First-principles data

Within DFT-HSE06, S on O's site in HfZrO4 [Pc] (on the O site with 2 Hf + 2 Zr neighbours at a mean 2.19 Å, net spin 1 μB at charge +5 and 0 μB at charge +4, in a metastable form at charge +4) (remark: it has rearranged away from the named sites; one charge is never the lowest (negative U); an unsure charge correction; a lower structure may be missing; such energies were too low in their lab check) is found to have a vertical emission energy for recombination of a conduction band electron with the defect in charge state +5 of 2.29 eV.
Within DFT-r2SCAN, a S–C defect pair (S_C–C_i) in 4H-carborundum (at a hexagonal (h) C lattice site, total spin moment 1 μB in the +1 charge state and 0 μB in the 0 charge state, a metastable rather than ground state in the +1 charge state) (remark: it has rearranged away from the named sites; such energies were too low in their lab check) is found to have a vertical emission energy for recombination of a conduction band electron with the defect in charge state +1 of 1.84 eV and a vertical photoionization energy for hole emission from charge state +1 of 0.77 eV.
Within DFT-r2SCAN, Fe on the Y site (Fe_Y) in cubic yttrium sesquioxide (6-coordinate Y site, mean Y–O bond length 2.28 Å, spin-only moments 4 μB (charge +1) and 5 μB (charge 0)) (remark: such energies were too low in their lab check) is found to have a vertical emission energy for recombination of a conduction band electron with the defect in charge state +1 of 2.54 eV.
Within HISS, a Ca–vacancy defect pair (Ca_Al–V_N) in wurtzite aluminium nitride (μ_tot(q = +1) = 1 μB, μ_tot(q = 0) = 0 μB) (remark: such values missed their lab check) is found to have a vertical emission energy for recombination of a conduction band electron with the defect in charge state +1 of 2.96 eV, a vertical optical transition energy for electron ionization at q = 0 of 5.64 eV, a vertical emission energy for recombination of a valence band hole with the defect in charge state 0 of 0.98 eV and a vertical photoionization energy for hole emission from charge state +1 of 3.66 eV.